{"formula": "Sc7BiTe2Se2", "sg": "P1", "case": "dopants close together", "xc": "HSE06", "remark": "doubtful: it includes the strain energy of another functional's geometry", "E(pair) − E(isolated defects) [eV]": -1.199}
{"formula": "Ni2AgIn", "sg": "P-3m1", "xc": "PBEsol", "lowest optical phonon frequency at Γ (imaginary shown as negative) [cm-1]": -33.26}
{"formula": "Y2O2BrI", "sg": "P4mm", "case": "point defect Se_Br, 1-in-4 replacement", "xc": "HSE06+D3(BJ)", "remark": "doubtful: differences from other cells or methods may come from unequal k-meshes, smearings or other settings", "largest atomic spin magnetic moment [μ_B]": 0.725}
{"formula": "TiGeO4", "sg": "C2/m", "case": "(100) surface, slab thickness = 14.0 Å", "xc": "r2SCAN", "calculated band-gap energy [eV]": 2.36}
{"formula": "Ca3Sc3ZnS8", "sg": "R-3m", "case": "point defect Te_S (6-fold site), 1-in-16 replacement", "xc": "MVS", "DOS within ~0.4 eV of E_F [states/eV per atom]": 0.229}
{"formula": "In6N3PAs2", "sg": "P31m", "xc": "r²SCAN+D4", "DOS within ~0.4 eV of E_F [states/eV per atom]": 0.125}
{"formula": "BaY2S3", "sg": "P-3m1", "case": "(10-10) surface, slab thickness = 10.3 Å", "xc": "MACE-MPA-0 (machine-learned potential)", "surface energy σ [J m-2]": 1.06}
{"formula": "MoSiC2", "sg": "P1", "xc": "r2SCAN", "cell parameter a [Å]": 3.138, "lattice parameter b [Å]": 5.494, "c-axis length [Å]": 8.629}
{"formula": "TaNiSi", "sg": "Pnma", "xc": "r²SCAN+SOC", "DOS within ~0.4 eV of E_F [states/eV per atom]": 0.548}
{"formula": "CaZn2GaAl", "sg": "I-4m2", "case": "point defect In_Zn, 1-in-10 replacement", "xc": "PBEsol", "DOS within ~0.4 eV of E_F [states/eV per atom]": 0.322}
{"formula": "Ti2Cr", "sg": "I4/mmm", "case": "(101) surface, slab thickness = 11.6 Å", "xc": "LDA", "calculated band-gap energy [eV]": 0.00}
{"formula": "Rb2PdF6", "sg": "Fm-3m", "case": "(111) surface, slab thickness = 14.8 Å", "xc": "HSE06", "electron affinity χ [eV]": 3.88}
{"formula": "P2Se3", "sg": "P21/c", "xc": "rev-vdW-DF2", "remark": "doubtful: it relaxed to a cell whose proportions differ from the given one's by over 8%", "electron effective mass m* [m0]": 0.72}
{"formula": "Zn2SnGeN4", "sg": "I-4", "case": "point defect Sb_Ge, 1-in-5 replacement", "xc": "HSE06", "calculated widest band gap in the vicinity of the Fermi level [eV]": 1.596, "calculated ε(lowest unoccupied) − ε(highest occupied) [eV]": 0.000}
{"formula": "HfTi4Te10", "sg": "P-3m1", "xc": "r²SCAN+rVV10", "DOS within ~0.4 eV of E_F [states/eV per atom]": 0.449}
{"formula": "orthorhombic perovskite ScAlO3", "xc": "AK13", "calculated widest band gap in the vicinity of the Fermi level [eV]": 5.112, "calculated ε(lowest unoccupied) − ε(highest occupied) [eV]": 5.112}